Simulation summary

bare Cu(100) surface, Cl atom (bonded to 4 Cu of the surface; one of 2 alike) of reacted Cl2 (split into 2 × Cl (on Cu)), θ = 0.99 nm⁻²; r2SCAN ΔSCF on r2SCAN+rVV10 geometries (remark: other products may be lower); Cl 2p3/2 binding energy (referenced to the Fermi level, calibrated to one measured line): 198.71 eV
O(2×1)/W(110) with threefold-hollow adsorption at θ_O = 0.5, Cl atom (in Cl3Hf; bonded to Hf; one of 2 alike) of reacted HfCl4 (split into Cl3Hf (on O and W) and Cl (on W)), θ = 0.88 nm⁻²; RPBE ΔSCF on r2SCAN+rVV10 geometries (remark: its lab check passed, but had no case like this; other products may be lower); Cl 2p3/2 binding energy (referenced to the Fermi level, calibrated to one measured line): 198.70 eV